Computed values

* NiAl (Pm-3m), (310) surface, 15.4 Å slab, relaxed in the 1×1 cell, cut between atomic planes 0.90 Å apart, with Ni and Al outermost on both sides, for the Ni atom 0.88 Å below the outermost atom: r²SCAN (remark: r2SCAN probably overstates the clean faces' magnetism) outward displacement from the ideal bulk position -0.03 Å, displacement parallel to the surface from the ideal bulk site 0.00 Å, Bader charge -1.65 e, d_min(Ni-Al) 2.388 Å